First-principles data

r2SCAN run on silicon (#227), decohesion at a (111) layer of titanium atoms substituting for silicon, 1.95 Ti per nm² or 1 per 4 primitive cells of the plane, neutral cell, cut between atomic planes 2.36 Å apart finished: rigid-body separation energy E_sep at a crack opening of 2.2 Å = 2.896 J m-2, unrelaxed W_sep at large separation = 3.054 J m-2
r2SCAN run on aluminum (#225), cleavage along a (111) plane decorated with H interstitials, 29.04 H per nm² or 2 per primitive cell of the plane, neutral cell, cut between atomic planes 2.30 Å apart (remark: the guests by themselves already part the crystal) finished: rigid-body separation energy E_sep at a crack opening of 0.25 Å = 0.149 J m-2, rigid-body separation energy E_sep at a crack opening of 0.45 Å = 0.363 J m-2, rigid-body separation energy E_sep at a crack opening of 0.65 Å = 0.578 J m-2, rigid-body separation energy E_sep at a crack opening of 0.9 Å = 0.808 J m-2, rigid-body separation energy E_sep at a crack opening of 1.4 Å = 1.127 J m-2, rigid-body separation energy E_sep at a crack opening of 2.2 Å = 1.384 J m-2